Ba interstitial in a-Si3N4 (charge 0, mean over cells) was studied in PBEsol on r²SCAN geometries (remark: not checked against measurements; a learned potential made the glass; the guest binds to a flaw of the glass in some cells; a lower path may be missing), where its barrier to diffuse 10 Å from its lowest-energy site equals 7.39 eV. Within HSE06 at r²SCAN's lattice, Si substituting for Ga next to Fe substituting for Ga (Si_Ga–Fe_Ga) in wurtzite GaN [#186] (charge +1, C1 symmetry, local vibrational mode: the 2nd highest of 7) (remark: may lie within the host's longitudinal optical band) is found to have a mode frequency (harmonic) of 783 cm-1. Within r²SCAN+rVV10, the etch step (*O)3Si(OH) + HF(g) → (*O)3SiF + H2O(g) (HF replacing OH, with a neighbouring group of the surface as the proton's relay) on a-SiO2 with 4.1 OH/nm² (at a site where one Si atom starts bonded to O at 1.60, O at 1.63, O at 1.64, O at 1.64 Å, 1.45 nm² cell) (remark: one patch of a glass that a learned potential made; one site of one small amorphous model; the surface is metastable, as it has a lower form) is found to have a Bader charge of the reacting Si atom at the transition state of 3.35 e and a Bader charge of the reacting F atom at the transition state of -0.83 e. A P atom (bonded to 3 N) of gaseous tris(dimethylamino)phosphine (P(NMe2)3) (isolated molecule) was studied in PBEsol ΔSCF on r²SCAN+rVV10 geometries, where its binding energy E_b of the phosphorus 2p3/2 level with respect to the vacuum level on a scale anchored to one measured peak equals 136.33 eV and its P 2p3/2 chemical shift referenced to the phosphorus atom bonded to 3 H in the free PH3 molecule equals -0.71 eV. Within PBE0-D3(BJ)//ωB97X-D3(BJ), the dissociation of gaseous Nb(OH)3 into Nb(OH)2 and OH (remark: not checked against measurements; a ground state's spin is unsure) is found to have a BDE(0 K) of 4.22 eV. Within r²SCAN+rVV10, lone Bi adatom on a suspended h-BN sheet, one layer thick, with one SW defect (at the transition state for passing through) (remark: the atom heals the defect) is found to have a ΔE_def(sheet) of 6.06 eV. Within one-shot HSE06 on r²SCAN+rVV10 orbitals and geometries, a vacuum-separated HfO2 (010) slab containing 6 cation planes and constructed from the non-centrosymmetric orthorhombic structure (space group Pca2_1) (polar axis c, with 1 × (O replaced by 2 F) on each face per 26 Å² cell) (remark: not checked against measurements) is found to have a surface energy (mean of both faces, relative to the crystal and free HF and H2O at 0 K) of 0.40 J m-2, an energy with respect to the bulk monoclinic (P21/c) phase and isolated HF and H2O molecules at 0 K of 182.6 meV per cation, a polymorph energy of the bulk from which the slab was cut, measured from the monoclinic (P21/c) bulk of 71.9 meV per cation, a reaction energy relative to the bare film per O replaced by 2 F, consuming HF and releasing H2O (negative if favorable) of -2.513 eV and an ionisation potential shift relative to the clean slab (measured from the bulk valence band maximum, averaged over the two faces) of 1.23 eV. Within HSE06, V_O with added H near the a-SiO2/a-InGaZnO4 interface (model 2) (5.7 Å into the amorphous SiO2 from interface 2) (remark: one site in one model; this method missed its lab check) is found to have a Fermi contact coupling of 29Si at the atom carrying the most spin, charge state 0 of -1081.7 MHz.